Simulation summary

| Compound | Symmetry | Case | Functional | Remark | Result |
|---|---|---|---|---|---|
| Ag2CrGaF8 (010) | No. 65 | film thickness 11.4 Å | r2SCAN | - | largest on-site spin moment 2.542 Bohr magnetons |
| Pb13SbSn2S16 | P1 | - | WC | doubtful | largest on-site spin moment 0.049 Bohr magnetons |
| Ca2GaAl2 | C2/m | - | BEEF-vdW | - | calculated E_gap 0.00 eV |
| HfFe4Pd | F-43m | neutral Fe vacancy, 24-atom cell | r2SCAN | - | D(E) averaged from about 0.4 eV below to about 0.4 eV above E_F 0.690 states/eV per atom; spin polarization around the Fermi energy -53.97 %; total magnetic moment per cell 36.48 Bohr magnetons; largest on-site spin moment 2.788 Bohr magnetons |
| IrPd3Ni4Si8 | Cm | neutral Ni vacancy (site 2 of 3), 32-atom cell, from the pure elements | vdW-DF-C09 | doubtful: it includes the strain energy of another functional's geometry | energy of formation 2.06 eV |
| Sc4SbTe3 | No. 139 | neutral interstitial Sc (Sc_i), 32-atom simulation cell | HSE12s | - | D(E) averaged from about 0.4 eV below to about 0.4 eV above E_F 0.578 states/eV per atom |
| IrPtGe4 | I41/amd | (110) surface, 4.2 Å film | r2SCAN | - | WF 4.58 eV |
| Y6Au5Sn | No. 65 | - | PET-OMat-S (machine-learned potential) | - | formation enthalpy -0.85 eV atom⁻¹ |